Computed values

At the GGA-PBE level, Cs6OBr3Cl (R-3c) (remark: doubtful: it includes the strain energy of another functional's geometry) shows a ΔE_mix vs. R-3c Cs6OCl4 and R-3c Cs6OBr4 of -6.326 meV per atom.